Calculations on a neutral Ti-on-Ga antisite in MgTiGa2 intermetallic (P4/mmm) (supercell of 32 atoms) with r²SCAN-L yield an average DOS within approximately ±0.4 eV of the Fermi level of 0.484 states/eV per atom.
Calculations on a neutral Ga vacancy defect (site 1 of 3) in In3Ga3PAs5 (Pm) (24-site supercell, all Δμ = 0 relative to the elemental phases) with vdW-DF2 (remark: doubtful: it includes the strain energy of another functional's geometry) yield a defect formation energy of 1.89 eV.
Calculations on Cu substituting for Ag in La6AuAg (C2/m) (1 in 4) with r2SCAN yield a substitutional energy of 0.13 eV.
With HSE06, we obtain for a (10-10) film of ruthenium zinc silicide (RuZn2Si) (thickness: approx. 10 Å, indexing: ordered cell, substitution: Rh for outermost Ru) a calculated band gap Eg of 0.00 eV.
With HSEsol, we obtain for titanium platinum antimonide (Ti10PtSb5) (I422) an average DOS within approximately ±0.4 eV of the Fermi level of 0.530 states/eV per atom.
Calculations on the (110) face of Ca4AuZn intermetallic (P4/mmm) (film thickness 10.3 Å) with rev-vdW-DF2 yield a work function Φ of 3.09 eV.
Calculations on a neutral F vacancy (next to 1 V) in Na2NiVF7 (Imma) (44-atom cell, from the pure elements) with PBEsol (remark: not the ground state) yield a defect formation energy of 5.06 eV.
Calculations on Cu substituting for In (site 2 of 2) in InSb-IV (Cmcm) (1 in 12) with HSE06 yield an average DOS within approximately ±0.4 eV of the Fermi level of 0.311 states/eV per atom.